First-principles data

Formula  Symmetry  Method  Result
hexagonal SrCdSn  P6_3mc  DFT (r2SCAN)  first-neighbor distance r(Cd–Sn) 2.95 Å; first-neighbor distance r(Sr–Cd) 3.33 Å
monoclinic Li3Fe2(PO4)3  P2_1/c  r²SCAN+U  first-neighbor distance r(P–O) 1.51 Å; first-neighbor distance r(Li–O) 1.87 Å; first-neighbor distance r(Fe–O) 1.90 Å